Computed values

Formula, Case, Theory, Wiberg index of the scissile Mo–O bond to the leaving group, IAO net charge q(Mo) of the central atom [e], IAO charge on the leaving O [e], "WBI(Mo–F, new bond)"
intermediate for Mo-O bond breaking in MoO3 wet etching by aqueous F⁻ (cluster model MoO2(OH)-OMoO2OH), "4 further explicit waters, etchant at 1 mol/L, a path on which the metal first binds the new group; at this point: with the bond whole and a new group other than water on the metal", ωB97M-V/SMD//B3LYP-D4, 0.74, 1.93, -0.82, 0.55